Calculated properties

| Compound | Space group | Case | experiment | Functional | Remark | Result |
|---|---|---|---|---|---|---|
| NiInCl3 | Pm-3m, No. 221 | - | - | HSE06+D3 | - | calculated band gap 2.14 eV |
| Li4Cr3MoO8 | C2 | - | - | DFT-HSE06 | - | net moment 0.00 μB per atom |
| Cs2Cr2Cl5F | Cc | - | - | r2SCAN+U | - | net moment 0.00 μB per atom |
| LaRh3In3 | I4/mmm, No. 139 | - | - | DFT-r2SCAN | - | volume 20.5 Å³ per atom |
| Cs2CdMnCl6 | P4/mmm, No. 123 | - | - | r2SCAN+U | - | largest atomic moment 4.50 μB; magnetisation 0.00 T; lead of parallel spins over the best other order -15 meV per magnetic atom |
| LiBaMg3 | C2, No. 5 | - | - | DFT-r2SCAN | - | density 2.41 g/cm³; cohesive energy 1.80 eV/atom; states at Fermi level 0.746 per eV per atom |
| ScSeF | I4/m, No. 87 | - | - | DFT-r2SCAN | - | energy of formation -2.85 eV per atom |
| RaCu2ThSe4 | C2/m, No. 12 | - | - | r2SCAN+rVV10 | - | net moment 0.00 μB per atom |
| FeClF2 | I41/amd, No. 141 | - | - | r2SCAN+U | - | net moment 0.00 μB per atom |
| LuAuBe4 | F-43m, No. 216 | - | - | DFT-r2SCAN | - | net moment 0.23 μB per atom |
| AgSbTe | Pnma, No. 62 | - | - | r2SCAN+rVV10 | - | volume 32.6 Å³ per atom |
| Cu2MgSiSe4 | Pmn21 | - | density = 4.676 g/cm³ (orthorhombic, single crystal, calculated from X-ray cell) | DFT-PBE | - | density 4.55 g/cm³; energy above competing phases 10 meV/atom; cohesive energy 3.48 eV/atom |
| SnBiAsTe | F-43m, No. 216 | - | - | r2SCAN+rVV10 | - | energy of formation -0.13 eV per atom |
| Ba2Sb | I4/mmm, No. 139 | - | - | DFT-r2SCAN | - | volume 43.6 Å³ per atom |
| CrAsO3 | R-3, No. 148 | - | - | r2SCAN+rVV10 | - | calculated band gap 2.66 eV |
| CsRbGeF6 | F-43m, No. 216 | - | - | DFT-HSE06 | - | energy of formation -2.88 eV per atom |
| AlOBr | P21/c, No. 14 | - | - | r2SCAN+D4 | - | density 3.20 g/cm³ |
| Mn3IrN | P-4m2, No. 115 | - | - | DFT-PBE | - | net moment 0.00 μB per atom |
| PbSiAs2 | I-42d | - | - | r2SCAN+rVV10 | - | volume 24.6 Å³ per atom |
| cubic PbZrO3 | Pm-3m | - | density = 7.9826 g/cm³ (cubic perovskite, 520 K, X-ray density from lattice constant) | DFT-r2SCAN | - | density 7.99 g/cm³; energy above competing phases 92 meV/atom; cohesive energy 6.06 eV/atom |
| Cs2PdAs2 | Cmcm, No. 63 | - | - | DFT-r2SCAN | - | net moment 0.00 μB per atom |
| FeGa2O4 | P21/m, No. 11 | - | - | r2SCAN+U | - | net moment 0.00 μB per atom |
| RbCuF4 | I4/mcm, No. 140 | NSP calculation | - | DFT-r2SCAN | - | density 3.64 g/cm³; cohesive energy 3.50 eV/atom |
| CePtSi | I41md, No. 109 | - | - | DFT-r2SCAN | the magnetic order is undecided | largest atomic moment 0.86 μB; magnetisation 0.00 T; size of the spin polarisation at Fermi level 0.0 %; lead of parallel spins over the best other order -1 meV per magnetic atom |